Simulation summary

Crystal, Space group, Theory, Result
PbSnTe2, "P2_1/m, #11", r²SCAN+rVV10, bulk elastic modulus 25 GPa
PdTaO4, "Cmmm, #65", r²SCAN, bulk elastic modulus 186 GPa
CuTh2Nb3O12, "C2/c, #15", r²SCAN, formation energy per atom -3.1 eV atom⁻¹
Zn4Se3S, "P-43m, #215", HSE06, V/N 22 Å³/atom